Simulation summary

PbTa2O6 (lead metatantalate) in Pnma, -0.8% uniaxial strain along [001] by PET-OMAD-S (machine-learned potential) → E_strained − E_unstrained 0.406 meV/atom, uniaxial stress (tension positive) -1.230 GPa
SnGe in F222, -3.6% biaxial strain in the (100) plane by PET-MAD-S 1.6 (machine-learned potential) → E_strained − E_unstrained 22.40 meV/atom, avg. in-plane stress (+ = tension) -4.374 GPa
BaSrTi2O6 in Imm2, -1.5% biaxial strain in the (001) plane by PBEsol → E_strained − E_unstrained 6.711 meV/atom, avg. in-plane stress (+ = tension) -5.942 GPa
LaRe3Si2 in P6/mmm, +2% biaxial strain in the (0001) plane by PBEsol (remark: doubtful) → E_strained − E_unstrained 13.64 meV/atom
Ru4Ge3Si in R3, +2% biaxial strain in the (0001) plane, other dimensions held by r²SCAN → E_strained − E_unstrained 15.05 meV/atom, avg. in-plane stress (+ = tension) 8.438 GPa
HfSnO4 in Cmmm, +1% biaxial strain in the (001) plane, other dimensions held by r²SCAN → E_strained − E_unstrained 3.131 meV/atom, avg. in-plane stress (+ = tension) 4.517 GPa
dhcp aluminum, +1% biaxial strain in the (0001) plane by EAM (force field) → E_strained − E_unstrained 1.044 meV/atom, avg. in-plane stress (+ = tension) 1.023 GPa
Sr2ZnN2 in I4/mmm, -1% biaxial strain in the (100) plane by LDA → E_strained − E_unstrained 2.143 meV/atom, avg. in-plane stress (+ = tension) -1.938 GPa
Si2GeO6 in C222, -3% biaxial strain in the (100) plane by rigid-ion Morse (force field) → E_strained − E_unstrained 15.79 meV/atom, avg. in-plane stress (+ = tension) -5.601 GPa
HfTi3AlN3 in P-3m1, -1% uniaxial strain along [0001] by PBE → E_strained − E_unstrained 1.193 meV/atom, uniaxial stress (tension positive) -3.097 GPa
In2TaVO8 in Amm2, -1.2% uniaxial strain along [010] by PBEsol → E_strained − E_unstrained 0.845 meV/atom, uniaxial stress (tension positive) -1.542 GPa
TiAl2 in Cmmm, +2% uniaxial strain along [010], other dimensions held by EAM (force field) → E_strained − E_unstrained 3.626 meV/atom, uniaxial stress (tension positive) 3.384 GPa